{"compound": "rutile TiO2", "space_group": "P42/mnm, no. 136", "system": "Mn(Ti), charge -2, spin 5/2, about D2h symmetry, nucleus: O with 2 Ti at 1.86 to 1.87 Å and 1 Mn at 2.07 Å, 2.07 Å from the atom with the most spin, mean of 2 alike", "method": "hybrid DFT (HSE06)", "principal ¹⁷O hyperfine value (smallest in size) [MHz]": -6.80, "principal ¹⁷O hyperfine value (middle in size) [MHz]": -7.08, "principal ¹⁷O hyperfine value (largest in size) [MHz]": -7.95, "core-polarization part of the isotropic ¹⁷O hyperfine coupling [MHz]": -0.39}